Simulation summary

RPBE gives a single adatom of Cu on Ru(0001) with one quarter of its top-layer sites taken by Mn (remark: the same calculation in r2SCAN+rVV10 missed its lab check on metal adatoms; the added element's arrangement is assumed) an Ead, free-atom reference (negative for exothermic adsorption) of -2.825 eV. RPBE gives an adsorbed Mo monomer on compressively strained Cu(110) (1.5%, biaxial) (remark: the same calculation in r2SCAN+rVV10 missed its lab check on metal adatoms; the adatom is metastable, as it's lower once it enters or rearranges the surface; functionals disagree on its spin) an Ead, free-atom reference (negative for exothermic adsorption) of -2.555 eV.